Formula; Space group; Case; Functional; Remark; Result
gaseous VCl3(SH); -; name: trichloro(sulfanyl)vanadium; binary-encounter-Bethe (BEB) theory on Hartree-Fock orbitals with an ωB97M-V threshold; "not checked against measurements; its ionization threshold is unsure; Hartree-Fock's electronic state may differ from DFT's"; "total ionisation cross section σ_ion for 10 eV electrons 0.0489 Å²; total ionisation cross section σ_ion for 12 eV electrons 0.275 Å²; total ionisation cross section σ_ion for 15 eV electrons 1.54 Å²; total ionisation cross section σ_ion for 20 eV electrons 5.35 Å²; total ionisation cross section σ_ion for 30 eV electrons 10.3 Å²; total ionisation cross section σ_ion for 50 eV electrons 14.4 Å²"
gaseous CF2Cl2; -; name: dichlorodifluoromethane; CCSD(T)//ωB97X-D3(BJ); not checked against measurements; "adiabatic electron affinity (anion strongly elongated) 0.58 eV; vertical detachment energy (VDE) of the highly stretched anion 2.83 eV"
InGaZnO4; P2/m; interstitial Ga, Ga and Zn ordered in rows, charge +2, spin 1/2, about Cs symmetry, nucleus: Ga with 4 O at 1.86 to 1.93 Å and 1 In at 2.47 Å, part of the defect, 2.47 Å from the atom with the most spin; hybrid DFT (HSE06); this charge is never the stable one; "⁶⁹Ga quadrupole coupling constant -19.1 MHz; electric field gradient asymmetry parameter 0.10; spin density integrated over the atom's Voronoi cell 0.159 electrons; atomic s spin population ρs (PAW sphere) 0.052 electrons; site-projected net spin of p character (PAW sphere) 0.046 electrons; d-orbital spin population in the atom's PAW sphere 0.019 electrons"
amorphous oxide with a metal composition of In:Ga:Zn = 2:3:1; -; "H atom (no metal; nearest O at 2.27 and 2.44 Å; H at 0.748 Å) at an O vacancy holding two H (charge +1; as H2; the missing O was bonded to 1 In, 2 Ga and 1 Zn; nearest metals Ga at 2.1 Å, Ga at 2.3 Å, In at 2.4 Å, Zn at 2.8 Å and Ga at 3.4 Å)"; LAK on r²SCAN geometries; "not checked against measurements; a learned potential made the glass; this form is never the stable one in HSE06"; "one-third of the trace of the ¹H hyperfine tensor 21.5 MHz; smallest-magnitude principal value of the ¹H hyperfine tensor 18.7 MHz; ¹H HFCC (intermediate-magnitude principal component) 21.3 MHz; A_max(¹H) (hyperfine principal value of largest magnitude) 24.5 MHz"
surface decomposition of SiH3Cl* to SiH2Cl* + H* on the Si termination of Mo5Si3(110); -; -; optB88-vdW//rev-vdW-DF2; "the same calculation in rev-vdW-DF2 missed its lab check; the barrier may be too low, as DFT didn't follow the whole path; it probably has a faster way to split"; "ETS − EIS, with the adsorbed reactant as initial state 0.01 eV; transition-state energy referenced to the vapour-phase reactant -1.18 eV"
TiN; Fm-3m; substrate-free layer, 1.83 nm thick, parallel to the (111) plane, 15-atomic-layer slab with two Ti-terminated surfaces; PBEsol on rescaled r²SCAN geometries; this method missed its lab check on elements' work functions; WF 4.58 eV
bare Rh(111); -; "C atom (bonded to H and 2 C, and to Rh of the surface; one of 2 alike) of intact adsorbed MgCp2, coverage 1.01 per nm²"; RPBE ΔSCF on r²SCAN+rVV10 geometries; "not checked against measurements; partly dissociated, with a bond stretched by over 18%; at best metastable, as a reacted form is lower"; core-level C 1s binding-energy shift (relative to C bonded to H, 2 C and Mg in gaseous MgCp2, after adding the adsorbate-free surface's work function) -0.95 eV
AlI_ad on the NiAl(110) facet terminated by both Al and Ni and already bearing I adatoms at an areal density of 3.2 nm⁻²; -; slab area 0.94 × 10⁻¹⁴ cm² per cell; r²SCAN+rVV10//rev-vdW-DF2; the same calculation in rev-vdW-DF2 missed its lab check on clean surfaces; "energy of adsorption (negative = exothermic) -3.16 eV; ΔE_ads relative to the clean surface (positive = weaker adsorption) -0.21 eV"
the gas-phase dissociation SiHEt2⁻ → SiHEt⁻ + C2H5; -; -; ωB97M-V//ωB97X-D3(BJ); not checked against measurements; 0 K dissociation energy 2.88 eV
dissociative ionization of gaseous SiOFBr into SiFBr + O⁺ + 2 e⁻ by electron impact; -; -; ωB97M-V//ωB97X-D3(BJ); not checked against measurements; thermochemical reaction threshold ΔE(0 K) 19.06 eV
Si(111), with one H on each top Si atom; -; "reaction Si-H* + Si2Cl6 → Si-Si(SiCl3)Cl2* + HCl (ligand exchange on a hydrogen-ended surface; SiCl3 = trichlorosilyl), 1.15 nm² cell"; r²SCAN+rVV10; not checked against measurements; "intrinsic activation energy (adsorbed state to transition state) 2.44 eV; ΔETS (vs. separated reactants) 2.10 eV; reverse activation energy relative to the adsorbed products 1.75 eV; overall barrier for reaction and desorption, taken as the largest uphill energy difference from any earlier to any later state 2.44 eV"
ordered Hf0.5Zr0.5O2; P21; substitutional titanium impurity at the hafnium site, chemically ordered alloy; hybrid DFT (HSE06); this method missed its lab check; lower end of the stable charge-state range -2 e
Ga dangling bond back-bonded to three N atoms near the interface of SiO2 on the polar faces of Al0.25Ga0.75N; -; 0.6 Å into the Al0.25Ga0.75N from interface 1, the metal face, (0001), of Al0.25Ga0.75N against SiO2, total charge 0, reaction: Ga• + HF → Ga-F + H; LC-ωPBE; "one path at one site in one model; the released atom ends up bonded, not free; an end point may not be fully relaxed; the path dips below its end; not checked against measurements"; EFS relative to neutral DB + HF(g) -1.61 eV
cyclo[C(CHCH3)CHCHCHCH] adsorbed on Ru(10-11); -; -; detailed balance with unit sticking on RPBE//rev-vdW-DF2; the same calculation in rev-vdW-DF2 missed its lab check on binding energies; "lg(k_des/s⁻¹) at T = 200 °C -1.5; lg(k_des/s⁻¹) at T = 300 °C 2.1; lg(k_des/s⁻¹) at T = 400 °C 4.6"
amorphous RuO2 film on Ru(0001) bearing 3.8 OH/nm² (model of the native oxide on Ru); -; reaction O-H* + Ru(tmm)(CO)3 → O-Ru(CO)3(tmm·H)* (Ru(tmm)(CO)3 = tricarbonyl(trimethylenemethane)ruthenium), 1.57 nm² of surface per supercell; r²SCAN+rVV10; "this method missed its lab check on barriers; a lower path may exist; one patch of a glass that a learned potential made"; saddle-point energy relative to the isolated reactants -0.09 eV
ferroelectric LiTaO3; -; substitutional arsenic impurity at the oxygen site; DD-RSH-CAM; "a further charge may be stable; this method missed its lab check"; "maximum stable charge state 3 e; lower end of the stable charge-state range -1 e"